DFT results

Mg in place of one Pt atom 4.0 Å below the Si-terminated PtSi(011) surface (axes b < a < c) was studied in rev-vdW-DF2, where its vertical offset of Mg above the highest atoms of the clean substrate equals -3.57 Å, its off-site displacement of Mg equals 0.47 Å, its nearest Mg–Si separation equals 2.55 Å, its nearest Mg–Pt separation equals 2.69 Å, its Bader charge on Mg equals 1.54 e and its max. host atom displacement equals 0.27 Å.

W adatom (single) on W(110), top layer W_3Zn in composition was studied in transition-state theory on RPBE with r2SCAN+rVV10's prefactor (remark: not checked against measurements; the added element's arrangement is assumed), where its per-path rate constant for hopping in the lowest-barrier direction at 25 °C equals 1.1e-20 s⁻¹, its per-path rate constant for hopping in the lowest-barrier direction at 100 °C equals 3.6e-14 s⁻¹, its per-path rate constant for hopping in the lowest-barrier direction at 250 °C equals 8.9e-07 s⁻¹ and its per-path rate constant for hopping in the lowest-barrier direction at 400 °C equals 0.011 s⁻¹.

O_i in amorphous Ga2O3 (at a site where it rests at charge 0 as a peroxide ion, with O bonded to Ga at 1.88 Å, Ga at 2.15 Å, and O bonded to Ga at 1.98 Å, Ga at 2.08 Å, Fermi level at the conduction band minimum, against ½O2) was studied in HSE06 (relaxed in HSE06) (remark: a learned potential made the glass; not checked against measurements, and a related check on crystals missed; one site in one model), where its energy of formation for charge state 0 equals 0.99 eV, its energy of formation for charge state -1 equals -0.55 eV and its energy of formation for charge state -2 equals -2.57 eV.

Within ωB97M(2)//PBE0-D3(BJ), the gas-phase reaction GaMe2(NHEt) → GaHMe2 + HN=CHMe (remark: not checked against measurements) is found to have a ΔH^‡(298 K), single step of 150.7 kJ mol⁻¹.